amorphous InGaZnO4 (cooled at 3 K/ps), metal atom (of those within 4 Å) whose 1s level changes most at interstitial H (charge +1) / r²SCAN (remark: such values missed their lab check; a learned potential made the glass; most sites include a lasting rearrangement of the glass) / average magnitude of C_Q(⁶⁷Zn) over 7 such Zn sites 25.4 MHz / minimum magnitude of the ⁶⁷Zn quadrupolar coupling constant C_Q over 7 sites where that atom is Zn 16.9 MHz / ⁶⁷Zn NMR quadrupolar coupling magnitude abs(C_Q), highest of 7 Zn sites 43.7 MHz / standard deviation (1σ) of the magnitude of the ⁶⁷Zn quadrupolar coupling constant C_Q over 7 Zn sites 8.9 MHz